First-principles data

crystal & system & method & remark & barrier height measured from the adsorbed state [eV] & apparent activation energy relative to the separated reactants [eV] \\
\hline
amorphous-like RuO$_2$ layer on Ru(0001) with 3.8 surface OH per nm² (modelling Ru's native oxide) & reaction BuSH → SBu* + H* (by S-H scission; BuSH = butanethiol), 1.57 nm² cell & r2SCAN+rVV10 & this method missed its lab check on barriers; one patch of a glass that a learned potential made & 0.29 & -1.46 \\